Ag/InAlAs2(001) by r²SCAN with HSE06 band edges (remark: this method failed a lab check: a barrier's change between two contacts on one III–V crystal; this method failed a lab check: a barrier's change between two nitrides or other such compounds on Si or Ge) -> n-type Schottky barrier height 0.62 eV, p-type Schottky barrier height 0.74 eV